Simulation summary

tetragonal Ag2CuCoCa4N2 (#139) / vdW-DF-cx (remark: doubtful: it includes the strain energy of another functional's geometry) / formation energy -0.58 eV per atom